Calculated properties

HSE12s predicts that Co8FeRu5Ni2 (I-42m) (remark: doubtful: it includes the strain energy of another functional's geometry) has an E$_{mix}$ (ref. Co$_4$Fe$_3$Ni and Co$_4$Ru$_3$Ni, both P$\bar{4}$m2) of -86.10 meV per atom.
HSE06 gives Co$_8$Fe$_3$Ni$_2$Ru$_3$ (Fmm2) (remark: doubtful: it includes the strain energy of another functional's geometry) an E$_{mix}$ (ref. Co$_4$Fe$_3$Ni and Co$_4$Ru$_3$Ni, both P$\bar{4}$m2) of 46.79 meV per atom.